DFT results

According to LDA, Bi substituting for Sn in a sheet of TiSnS2Se2 (25% Bi) has a density of electronic states g(E) within roughly 0.4 eV on either side of the Fermi level of 0.272 states/eV per atom. According to PBEsol, Nb substituting for Mo in TaWMoN3 [R3] (1 in 4) has a density of electronic states g(E) within roughly 0.4 eV on either side of the Fermi level of 0.433 states/eV per atom. At the PBEsol level, chlorine replacing nitrogen (next to 1 Hf, 2 Mo and 3 Ti) in Hf₃Ti₂MoN₆ [Pm] (Cl doping level: 8.33%) shows a density of electronic states g(E) within roughly 0.4 eV on either side of the Fermi level of 0.341 states/eV per atom. According to LDA, germanium replacing silicon in 3R-CaSi₂ (-1.2% biaxial strain in the (0001) plane, 1/32 doping) (remark: doubtful) has a density of electronic states g(E) within roughly 0.4 eV on either side of the Fermi level of 0.216 states/eV per atom. According to PBE, LiRuGa₄ [P4/mmm] has a density of electronic states g(E) within roughly 0.4 eV on either side of the Fermi level of 0.369 states/eV per atom. At the PBE level, a 2D sheet of TaMoS₄ shows a density of electronic states g(E) within roughly 0.4 eV on either side of the Fermi level of 0.425 states/eV per atom. At the optB88-vdW level, Ga substituting for Co in CoAl [R-3m] (1 in 16) shows a density of electronic states g(E) within roughly 0.4 eV on either side of the Fermi level of 0.891 states/eV per atom, a spin polarization near the Fermi level of -18.77 %, a total magnetic moment per cell of 6.27 Bohr magnetons and a maximum spin magnetic moment on a single atom of 0.564 Bohr magnetons. At the PBE level, the neutral aluminum vacancy (13-fold site) in CoAl₃ [P4/mmm] (32-atom supercell) shows a density of electronic states g(E) within roughly 0.4 eV on either side of the Fermi level of 0.508 states/eV per atom.